First-principles data

When HfY2O5 (No. 63) is calculated with derived from a search for surface states (r2SCAN) (remark: may differ on a face or cut of like energy), the semilocal Eg(surface)/Eg(bulk) is 92 %.